Simulation summary

PBE+D3 gives the neutral point defect V_Al (next to 1 Al and 3 Se) in ordered AlSe0.5S0.5 (space group R3m, No. 160) (supercell of 28 atoms) (remark: doubtful: the moment doesn't fit the electron count, so bands are partly filled on this k-mesh) a calculated maximum gap around the Fermi energy of 1.657 eV and a calculated energy separation between the highest filled and lowest empty states of 0.000 eV.
r2SCAN meta-GGA gives Ta3Ge5Si (space group C2, No. 5) an a-axis lattice constant of 4.941 angstrom, a lattice parameter b of 8.558 angstrom and a c-axis length of 6.715 angstrom.